[rev-vdW-DF2//r2SCAN+rVV10] half-OH, half-H terminated Ge(100)-(2×1) surface (one of each per dimer, every OH on the same side of the row) with F in place of 2.3 OH per nm², removal of one surface atom as GeF2(g), 1.28 nm² supercell (remark: not checked against measurements; an upper bound): energy cost of removal at the easiest site found, with any ligands abstracted from the surface = 2.72 eV